amorphous In-Zn-O with In:Zn = 1:1, In atom (bonded to 6 O; 3.39 Å from the defect) at an O vacancy holding two H (charge 0; as two H on metals; the missing O was bonded to 4 In; nearest metals In at 2.1 Å, In at 2.1 Å, In at 2.3 Å, In at 2.5 Å and In at 3.5 Å)
functional: LAK on r2SCAN geometries
remark: such values missed their lab check, which had only other elements; a learned potential made the glass; includes a lasting rearrangement of the glass
C_Q (e²qQ/h) of ¹¹⁵In: -259 MHz

amorphous In-Ga-Zn oxide (In:Ga:Zn = 4:2:3), In atom (bonded to 5 O at 2.06 to 2.21 Å), defect-free, quenched sample 5
functional: HSE06 on r2SCAN geometries
remark: such values missed their lab check, which had only other elements; a learned potential made the glass
C_Q (e²qQ/h) of ¹¹⁵In: 135 MHz

a-InGaZnO4 model prepared by cooling at 3 K/ps, In atom (neighbours O at 2.17, 2.17, 2.19, 2.24, 2.28 and 2.31 Å; nearest metal Ga at 3.14 Å; 3.12 Å from the defect) at interstitial H (charge +1; as a hydroxyl; nearest metals Ga at 2.3 Å, In at 2.5 Å, In at 2.8 Å, In at 3.1 Å and Zn at 3.2 Å)
functional: LAK on r2SCAN geometries
remark: such values missed their lab check, which had only other elements; a learned potential made the glass
C_Q (e²qQ/h) of ¹¹⁵In: 144 MHz
quadrupolar asymmetry parameter ηQ: 0.82

amorphous In2O3, In atom (bonded to 6 O; to 5 O without the defect; 3.45 Å from the defect) at an O vacancy holding one H (charge -1; as H on metal; the missing O was bonded to 3 In; nearest metals In at 1.8 Å, In at 1.9 Å, In at 2.2 Å, In at 3.5 Å and In at 3.5 Å)
functional: LAK on r2SCAN geometries
remark: such values missed their lab check, which had only other elements; a learned potential made the glass; it may ionize in a larger cell; metals trap two of the electrons, and in HSE06 such forms are almost never as stable as charge +1
C_Q (e²qQ/h) of ¹¹⁵In: -226 MHz

amorphous In-Zn-O with In:Zn = 5:1, In atom (bonded to 5 O at 1.99 to 2.32 Å), defect-free, melt-quenched sample 1
functional: r2SCAN with semicore states
remark: such values missed their lab check, which had only other elements; a learned potential made the glass; the sign means little, as η is near 1
C_Q (e²qQ/h) of ¹¹⁵In: -133 MHz

amorphous In-Ga-O with In:Ga = 1:1, In atom (bonded to 6 O; to 7 O without the defect; 2.89 Å from the defect) at interstitial H (charge -1; as a hydroxyl; nearest metals In at 2.4 Å, In at 2.5 Å, Ga at 2.8 Å, In at 2.9 Å and In at 3.0 Å)
functional: LAK on r2SCAN geometries
remark: such values missed their lab check, which had only other elements; a learned potential made the glass; it may ionize in a larger cell; metals trap two of the electrons, and in HSE06 such forms are almost never as stable as charge +1; includes a lasting rearrangement of the glass
C_Q (e²qQ/h) of ¹¹⁵In: 92 MHz

amorphous In-Ga-Zn-O (In:Ga:Zn = 3:1:1), In atom (bonded to 5 O; to 6 O without the defect; 2.42 Å from the defect) at an O vacancy (charge 0; the missing O was bonded to 2 In and 2 Zn; nearest metals In at 1.8 Å, Zn at 2.0 Å, Zn at 2.1 Å, In at 2.4 Å and Zn at 3.2 Å)
functional: r²SCAN
remark: such values missed their lab check, which had only other elements; a learned potential made the glass
C_Q (e²qQ/h) of ¹¹⁵In: 296 MHz
quadrupolar asymmetry parameter ηQ: 0.58

amorphous In-Ga-Zn-O (In:Ga:Zn = 2:1:1), In atom (with a share of the trapped electrons; neighbours O at 2.15, 2.19, 2.23, 2.36 and 2.64 Å; nearest metal In at 3.07 Å; 3.87 Å from the defect) at interstitial H (charge -1; as a hydroxyl; nearest metals Ga at 2.5 Å, Ga at 2.6 Å, In at 2.8 Å, Ga at 3.1 Å and Ga at 3.1 Å)
functional: LAK on r2SCAN geometries
remark: such values missed their lab check, which had only other elements; a learned potential made the glass; it may ionize in a larger cell; metals trap two of the electrons, and in HSE06 such forms are almost never as stable as charge +1; includes a lasting rearrangement of the glass; the sign means little, as η is near 1
C_Q (e²qQ/h) of ¹¹⁵In: -217 MHz
quadrupolar asymmetry parameter ηQ: 0.98

amorphous In-Ga-Zn-O (In:Ga:Zn = 5:1:3), In atom (bonded to 5 O at 2.03 to 2.25 Å), defect-free, melt-quenched sample 4
functional: r²SCAN
remark: such values missed their lab check, which had only other elements; a learned potential made the glass
C_Q (e²qQ/h) of ¹¹⁵In: -304 MHz
quadrupolar asymmetry parameter ηQ: 0.30

amorphous In-Ga-O with In:Ga = 3:1, In atom (bonded to 5 O; 3.82 Å from the defect) at interstitial H (charge -1; as H on metal; nearest metals Ga at 1.7 Å, In at 1.7 Å, Ga at 2.6 Å, In at 2.9 Å and In at 3.4 Å)
functional: r²SCAN
remark: such values missed their lab check, which had only other elements; a learned potential made the glass; usually not the lowest form at this charge; includes a lasting rearrangement of the glass
C_Q (e²qQ/h) of ¹¹⁵In: 326 MHz
quadrupolar asymmetry parameter ηQ: 0.13

amorphous In-Ga-Zn-O (In:Ga:Zn = 3:2:1), In atom (bonded to 5 O; 3.94 Å from the defect) at interstitial H (charge +1; as a hydroxyl; nearest metals Zn at 2.4 Å, Ga at 2.5 Å, In at 2.6 Å, In at 2.9 Å and Ga at 3.0 Å)
functional: LAK on r2SCAN geometries
remark: such values missed their lab check, which had only other elements; a learned potential made the glass
C_Q (e²qQ/h) of ¹¹⁵In: 264 MHz

amorphous In-Ga-Zn-O (In:Ga:Zn = 10:1:1), In atom (bonded to 5 O at 2.04 to 2.43 Å), defect-free, melt-quenched sample 4
functional: LAK on r2SCAN geometries
remark: such values missed their lab check, which had only other elements; a learned potential made the glass
C_Q (e²qQ/h) of ¹¹⁵In: 234 MHz

amorphous In-Ga-Zn-O (In:Ga:Zn = 2:2:1), In atom (bonded to 6 O at 2.09 to 2.39 Å), defect-free, melt-quenched sample 6
functional: r²SCAN
remark: such values missed their lab check, which had only other elements; a learned potential made the glass
C_Q (e²qQ/h) of ¹¹⁵In: 225 MHz
quadrupolar asymmetry parameter ηQ: 0.68

amorphous In-Ga-Zn-O (In:Ga:Zn = 4:1:1), In atom (bonded to 6 O at 2.11 to 2.49 Å), defect-free, melt-quenched sample 2
functional: LAK on r2SCAN geometries
remark: such values missed their lab check, which had only other elements; a learned potential made the glass; the sign means little, as η is near 1
C_Q (e²qQ/h) of ¹¹⁵In: 157 MHz

amorphous In-Ga-Zn-O (In:Ga:Zn = 3:1:2), In atom (bonded to 5 O; 3.98 Å from the defect) at interstitial H (charge -1; as H on metal; nearest metals In at 1.8 Å, Ga at 2.2 Å, Zn at 2.3 Å, In at 3.1 Å and In at 3.3 Å)
functional: r²SCAN
remark: such values missed their lab check, which had only other elements; a learned potential made the glass; usually not the lowest form at this charge
C_Q (e²qQ/h) of ¹¹⁵In: 331 MHz
quadrupolar asymmetry parameter ηQ: 0.54

amorphous In-Ga-Zn-O (In:Ga:Zn = 1:1:4), In atom (bonded to 6 O; to 5 O without the defect; 2.64 Å from the defect) at interstitial H (charge -1; as a hydroxyl; nearest metals Zn at 2.3 Å, In at 2.6 Å, Ga at 2.7 Å, In at 2.8 Å and Ga at 2.8 Å)
functional: r²SCAN
remark: such values missed their lab check, which had only other elements; a learned potential made the glass; it may ionize in a larger cell; metals trap two of the electrons, and in HSE06 such forms are almost never as stable as charge +1
C_Q (e²qQ/h) of ¹¹⁵In: 222 MHz
quadrupolar asymmetry parameter ηQ: 0.56